Calculated properties

Ca₂CoO₆Re (P2₁/c); r²SCAN; enthalpy of formation: -2.3 eV/atom
CdₓMg₁₋ₓSe (x = 0.636) (P6₃mc), random-alloy phase; r2SCAN+rVV10; enthalpy of formation: -1.0 eV/atom
CrISe (Cmcm); r2SCAN+rVV10; enthalpy of formation: -0.7 eV/atom
Ca(VₓAl₁₋ₓ)₂O₄ (x = 0.875) (P2₁/c), random-alloy phase; r2SCAN+U; enthalpy of formation: -2.9 eV/atom
Ba₄O₁₀Sc₃ (I4/mmm); r²SCAN; enthalpy of formation: -3.0 eV/atom
AgGa0.233In0.767O2 (R-3m), random alloy; r²SCAN; enthalpy of formation: -1.3 eV/atom
Sr₂V₀.₂₅Ir₀.₇₅O₄ (I4/mmm), random-alloy phase; r2SCAN+U; enthalpy of formation: -2.5 eV/atom
Ni3O4 (Fd-3m); r²SCAN; enthalpy of formation: -1.1 eV/atom
AgIn(Se₁₋ₓSₓ)₂ (x = 0.375) (I4̄2d), random-alloy phase; r2SCAN+rVV10; enthalpy of formation: -0.5 eV/atom
Ca2MnSbO6 (P21/m); r2SCAN+U; enthalpy of formation: -2.5 eV/atom
CuMg₅O₆ (C2/m); r²SCAN; enthalpy of formation: -2.6 eV/atom
rhombohedral AlBiO₃ (R3c); r²SCAN; enthalpy of formation: -2.3 eV/atom
Bi₄InS₇ (Cm); r2SCAN+rVV10; enthalpy of formation: -0.4 eV/atom
(LaₓGd₁₋ₓ)₂O₃ (x = 0.75) (P3̄m1), random-alloy phase; r²SCAN; enthalpy of formation: -3.7 eV/atom
SeTeTi (P2/m); r2SCAN+rVV10; enthalpy of formation: -1.1 eV/atom
NiTaSbO₆ (P4₂/mnm), random-alloy phase; r2SCAN+U; enthalpy of formation: -2.2 eV/atom